First-principles data

a single Al adatom on Mo(110) under 1.5% of biaxial compression
functional: RPBE
remark: the same calculation in r2SCAN+rVV10 missed its lab check on metal adatoms
adatom adsorption energy, E<sub>ads</sub> = E(slab+atom) − E(slab) − E(atom): -3.507 eV